HgCd2SnS4 (Cmmm); TASK; density of states within about 0.2 eV of the Fermi energy 0.189 states/eV per atom